Calculated properties

When MoO2Br2 adsorbed on methylated amorphous SiO2 with 2.8 Si-CH3/nm² and 1.4 OH/nm² (model of SiOCH) (1.45 nm² surface unit cell, gas-phase pressure of 10 Pa) is calculated with transition-state theory on r2SCAN+rVV10 (remark: not checked against measurements; one patch of a glass that a learned potential made; the slab may have a lower form), the log10 of the equilibrium fractional coverage by the intact molecule, ignoring reactions (250 °C) is -7.6.
We ran transition-state theory on optB88-vdW//r2SCAN+rVV10 on (2,4-dimethylpentadienyl)(ethylcyclopentadienyl)ruthenium adsorbed on a full inhibitor layer of 3-hexyne (bound by hexyne → C6H9* + ½ H2; 3.2 per nm²), less one molecule per cell, on bare Ru(0001) (1.57 nm² cell, gas at 10 Pa) (remark: not checked against measurements; with estimated vibrations) and found that its log10 of the equilibrium fractional coverage by the intact molecule, ignoring reactions (250 °C) is -8.2.
We ran transition-state theory on HSE06-D3(BJ)//r2SCAN+rVV10 on MoCl5 adsorbed on a full inhibitor layer of trichloro(propyl)silane (bound by Si(nPr)Cl3 + H* → SiC3H7Cl2* + HCl; 2.6 per nm²), less one molecule per cell, on amorphous Si3N4 with 4.3 NH2 and 4.3 NH per nm² (1.16 nm² cell, gas at 10 Pa) (remark: not checked against measurements; one patch of a glass that a learned potential made; the slab has a lower form; with estimated vibrations) and found that its log10 of the equilibrium fractional coverage by the intact molecule, ignoring reactions (400 °C) is -7.9.
When MoO2Br2 adsorbed on a full inhibitor layer of (dimethylamino)trimethylsilane (bound by SiMe3(NMe2) + H* → SiC3H9* + C2H7N; 2.7 per nm²), less one molecule per cell, on amorphous Al2O3 with 7.2×10¹⁴ OH/cm² (1.11 nm² surface unit cell, gas-phase pressure of 10 Pa) is calculated with transition-state theory on r2SCAN+rVV10 (remark: not checked against measurements; one patch of a glass that a learned potential made; the slab has a lower form; with estimated vibrations), the log10 of the equilibrium fractional coverage by the intact molecule, ignoring reactions (400 °C) is -2.7.
When TaCl5 adsorbed on a full inhibitor layer of aniline (bound by aniline → C6H6N* + ½ H2; 2.0 per nm²), less one molecule per cell, on clean W(110) (1.48 nm² surface unit cell, gas-phase pressure of 10 Pa) is calculated with transition-state theory on optB88-vdW//r2SCAN+rVV10 (remark: not checked against measurements; with estimated vibrations), the log10 of the equilibrium fractional coverage by the intact molecule, ignoring reactions (400 °C) is 0.0.